optB86b-vdW on r2SCAN geometries gives Sb diffusion by exchange with a vacancy in RuTi [Pm-3m, #221] (substituting for Ti, as a complex with a vacant Ti site) (remark: not checked against measurements; activation energies built on it missed their lab check) a migration energy for three-dimensional diffusion of 2.69 eV and a highest transition-state energy among the impurity hops, referenced to the ground-state impurity–vacancy complex of 2.61 eV.

RPBE on r2SCAN geometries gives Sn migration by the interstitial mechanism in ZrSi2 [Cmcm] (axes c < a < b) (remark: not checked against measurements) an in-plane migration barrier, (010) plane of 1.83 eV, a migration energy for three-dimensional diffusion of 2.70 eV and a formation energy of the highest transition state for Sn migration, referenced to bulk Sn of 5.66 eV.

DFT-r2SCAN predicts that diffusion of the interstitial C along the coincidence interface of Si-terminated CoSi2(111) with bcc Ta(110) (coincidence lattice with 5:8 surface cells, θ = 24.7°, ε(Ta) = 0.5%, -1.5%) (remark: this method missed its lab check; an idealized interface; the defect probably lies lower away from the interface) has a migration energy along [-101] of 1.26 eV and a migration energy along [1-21] of 1.26 eV.

DFT-r2SCAN predicts that Ni diffusion by exchange with a vacancy in molybdenum phosphide [P-6m2, #187] (substituting for Mo, as a complex with a vacant Mo site) (remark: not checked against measurements; activation energies built on it missed their lab check) has an in-plane migration barrier, (001) plane of 3.77 eV, an upper bound on the migration barrier for three-dimensional diffusion of 5.07 eV and a highest transition-state energy among the impurity hops, referenced to the ground-state impurity–vacancy complex of 0.59 eV.